Calculated properties

HISS+SOC predicts that CuNi$_2$TeS$_5$ [Cm] has an electronic DOS in a window of about ±0.4 eV centered on the Fermi energy of 0.353 states/eV per atom.

r2SCAN+D3(BJ) predicts that a neutral S interstitial in W$_3$TaS$_7$Se [Cm] (24-atom cell) (remark: doubtful: the average over energy may be far from the value at the Fermi level itself, and can even change the other way) has an electronic DOS in a window of about ±0.4 eV centered on the Fermi energy of 0.213 states/eV per atom.

r2SCAN+SOC gives ordered Hf$_{0.375}$Zr$_{0.5}$Ti$_{0.125}$N [Cm] an electronic DOS in a window of about ±0.4 eV centered on the Fermi energy of 0.331 states/eV per atom.

optB88-vdW gives Sc3VRu4 [P4/mmm] an electronic DOS in a window of about ±0.4 eV centered on the Fermi energy of 0.608 states/eV per atom.

MN15-L predicts that Mo-site W in MoTiC [I4$_1$md] (1 in 10) has an electronic DOS in a window of about ±0.4 eV centered on the Fermi energy of 0.599 states/eV per atom.

r2SCAN gives Zn-site Au in ZnAg$_3$La$_4$ [P4/mmm] (1 in 4) an electronic DOS in a window of about ±0.4 eV centered on the Fermi energy of 0.974 states/eV per atom.

r2SCAN+SOC predicts that Sb-site Ge (4-fold site) in BiAg$_4$Sr$_2$Sb$_3$ [P$\bar{4}$m2] (1 in 12) has an electronic DOS in a window of about ±0.4 eV centered on the Fermi energy of 0.236 states/eV per atom.

r2SCAN predicts that Zn-site Cd in ZnCuAgGeTe$_4$ [I$\bar{4}$] (1 in 5) has an electronic DOS in a window of about ±0.4 eV centered on the Fermi energy of 0.136 states/eV per atom.

r2SCAN+rVV10 predicts that Hf3Zr3IrSb2 [P31m] has an electronic DOS in a window of about ±0.4 eV centered on the Fermi energy of 0.673 states/eV per atom.

r2SCAN gives InLiRu$_4$Nb$_2$ [P4/mmm] an electronic DOS in a window of about ±0.4 eV centered on the Fermi energy of 0.730 states/eV per atom and a ΔH$_{mix}$ relative to NbRu$_2$Li (Fm$\bar{3}$m) and NbRu$_2$In (Fm$\bar{3}$m) of 34.19 meV atom⁻¹.

HSE06 predicts that rutile RuO$_2$ has an electronic DOS in a window of about ±0.4 eV centered on the Fermi energy of 0.226 states/eV per atom.

PBEsol predicts that PtSe$_2$ [Pnma] has an electronic DOS in a window of about ±0.4 eV centered on the Fermi energy of 0.366 states/eV per atom.